We ran rVV10 on Re_Tc in TcAg2I6 (space group R-3, no. 148) (substitution level 1/4) and found that its density of states within about 0.4 eV of the Fermi level is 0.579 states/eV per atom, its spin polarisation near the Fermi level is -13.46 % and its largest spin moment on one atom is 2.121 μB.
We ran DFT (r2SCAN) on Ru substituting for Rh in La2RhAs2 (space group P63/mmc) (1 in 6) and found that its density of states within about 0.4 eV of the Fermi level is 0.454 states/eV per atom.
We ran hybrid DFT (HSE06) on a neutral Se vacancy (site 2 of 2) in FeCo2NiSe6 (space group R3) (30-atom cell) and found that its density of states within about 0.4 eV of the Fermi level is 0.204 states/eV per atom, its spin polarisation near the Fermi level is 75.34 %, its net spin moment of the cell is 12.02 μB and its largest spin moment on one atom is 3.084 μB.
When Mg_Ag (q = 0) in GaAgMgBa (space group R3m, no. 160) (calculated in a cell of 32 atoms) is calculated with HISS, the density of states within about 0.4 eV of the Fermi level is 0.511 states/eV per atom.